Calculated properties

DFT (r2SCAN) gives CdBeS$_2$ [No. 122] a volumetric mass density of 4.04 g cm⁻³, an E$_{hull}$ (compound itself excluded from the hull) of 36 meV/atom and a cohesive energy per atom of 3.67 eV per atom.
DFT (r2SCAN) gives AgAlO$_2$ [No. 33] a volumetric mass density of 5.45 g cm⁻³, an E$_{hull}$ (compound itself excluded from the hull) of 83 meV/atom and a cohesive energy per atom of 5.13 eV per atom.
DFT (r2SCAN) predicts that Zr$_5$TlC$_4$Sb [No. 187] has a volumetric mass density of 7.45 g cm⁻³, an E$_{hull}$ (compound itself excluded from the hull) of 22 meV/atom, a cohesive energy per atom of 6.63 eV per atom and a total density of states (TDOS) at E$_F$ of 0.26 per eV per atom.
r2SCAN+rVV10 gives Lu$_2$SiO$_5$ [No. 14] a volumetric mass density of 7.95 g cm⁻³, an E$_{hull}$ (compound itself excluded from the hull) of 11 meV/atom and a cohesive energy per atom of 7.19 eV per atom. Experimentally, Lu2SiO5 (C2/c) has a density of 7.4 g/cm³.
r2SCAN+rVV10 predicts that irarsite (IrAsS) [P213] has a volumetric mass density of 10.22 g cm⁻³, an E$_{hull}$ (compound itself excluded from the hull) of 5 meV/atom and a cohesive energy per atom of 5.29 eV per atom. Experiment gives IrAsS (pyrite type, Pa-3) a density of 10.23 g/cm³ (298 K, X-ray density).
DFT (r2SCAN) predicts that NiRhAs [No. 129] has a volumetric mass density of 10.01 g cm⁻³, an E$_{hull}$ (compound itself excluded from the hull) of -40 meV/atom, a cohesive energy per atom of 4.75 eV per atom and a total density of states (TDOS) at E$_F$ of 0.14 per eV per atom. Measurements on it find a density of 10.09 g/cm³ (zaccariniite).
DFT (r2SCAN) predicts that NaTh$_2$S$_3$ [No. 164] has a volumetric mass density of 6.80 g cm⁻³, an E$_{hull}$ (compound itself excluded from the hull) of 42 meV/atom, a cohesive energy per atom of 5.59 eV per atom and a total density of states (TDOS) at E$_F$ of 0.55 per eV per atom.
r2SCAN+rVV10 gives BaRu$_2$Sb$_2$ [No. 129] a volumetric mass density of 8.51 g cm⁻³, a cohesive energy per atom of 4.65 eV per atom and a total density of states (TDOS) at E$_F$ of 0.629 per eV per atom.
DFT (r2SCAN) predicts that Cu15V9O32 [C2/m] has a volumetric mass density of 5.27 g cm⁻³, an E$_{hull}$ (compound itself excluded from the hull) of 27 meV/atom, a cohesive energy per atom of 5.07 eV per atom and a total density of states (TDOS) at E$_F$ of 0.39 per eV per atom.
DFT (r2SCAN) predicts that Cu$_6$As [No. 176] has a volumetric mass density of 8.88 g cm⁻³, an E$_{hull}$ (compound itself excluded from the hull) of 46 meV/atom, a cohesive energy per atom of 3.70 eV per atom and a total density of states (TDOS) at E$_F$ of 0.30 per eV per atom. Measurements on Cu6As (algodonite, P63/mmc) find a density of 8.38 g/cm³.
DFT (r2SCAN) predicts that Cs$_2$Na [No. 136] has a volumetric mass density of 1.54 g cm⁻³, a cohesive energy per atom of 0.73 eV per atom and a total density of states (TDOS) at E$_F$ of 0.582 per eV per atom.
r2SCAN+rVV10 predicts that AuIn2S3Cl [R-3m] has a volumetric mass density of 5.79 g cm⁻³, an E$_{hull}$ (compound itself excluded from the hull) of 39 meV/atom and a cohesive energy per atom of 3.52 eV per atom.
DFT (r2SCAN) gives SrCa$_2$GeS$_4$ [No. 156] a volumetric mass density of 3.15 g cm⁻³, an E$_{hull}$ (compound itself excluded from the hull) of 44 meV/atom and a cohesive energy per atom of 4.61 eV per atom.
DFT (r2SCAN) predicts that La$_7$RhTi$_7$NbSb$_8$O$_{48}$ [No. 143] has a volumetric mass density of 5.57 g cm⁻³, an E$_{hull}$ (compound itself excluded from the hull) of 49 meV/atom and a cohesive energy per atom of 5.86 eV per atom.
DFT (r2SCAN) gives hexagonal B2Hg2Ir4Pr [P6/mmm, hexagonal] a volumetric mass density of 14.78 g cm⁻³, an E$_{hull}$ (compound itself excluded from the hull) of 48 meV/atom and a total density of states (TDOS) at E$_F$ of 0.36 per eV per atom.
DFT (r2SCAN) gives Ni3Sn2Sb [P6/mmm] a volumetric mass density of 8.65 g cm⁻³, a cohesive energy per atom of 3.97 eV per atom and a total density of states (TDOS) at E$_F$ of 0.638 per eV per atom.